First-principles data

Compound, Symmetry, System, Theory, V/N [A^3/atom]
AlBiO3, "P63/mmc, no. 194", -, DFT (LDA), 12.6
C2N3Ti5, "C2/m, no. 12", "biaxial ε∥ = +1%, (001) plane", DFT (r2SCAN), 9.9
CuPdSn8, "C222, no. 21", uniaxial [100] strain of -1.2%, MACE-MPA-0 (machine-learned potential), 24.6
N3Ta2W, "P-6, no. 174", uniaxial [0001] strain of -0.75%, PET-OMAD-S (machine-learned potential), 11.0